Calculations on the V_{In}–Mg_{In} complex in c-indium sesquioxide (charge 0, spin 1, on the In site with 6 O at a mean 2.18 Å and the In site with 6 O at a mean 2.19 Å, about C1 symmetry, nucleus: In with 5 O at 2.08 to 2.18 Å, 3.62 Å from the atom with the most spin) with r²SCAN on HSE06 geometries (remark: the isotropic part lacks core polarization) yield a Fermi contact hyperfine parameter a of ¹¹⁵In of -9.24 MHz and a ¹¹⁵In dipolar hyperfine coupling T (A∥ = A_iso + 2T) of 0.79 MHz.